ordered TiSi0.75Ge0.25 (space group P2/m), (100) plane strained biaxially by +1% by PET-OMAD-S (machine-learned potential) → energy relative to the unstrained structure 1.419 meV per atom, average in-plane stress (σxx + σyy)/2 (tensile > 0) 1.538 GPa
O8 Sn1 Zr3 (space group R-3) by GGA-PBEsol → average electron effective mass 0.85 m_0
MoSSe, sheet by GGA-PBE → average in-plane Young's modulus of the sheet 112.8 N/m
Ti2N2O (space group Cmc21), -0.75% biaxial strain in the (010) plane by SevenNet-l3i5 (machine-learned potential) → V/N 16.7 Å³/atom